First-principles data

* rhombohedral MgInGaSiO6 (R3): DFT-PBEsol volume per atom 10 Å³/atom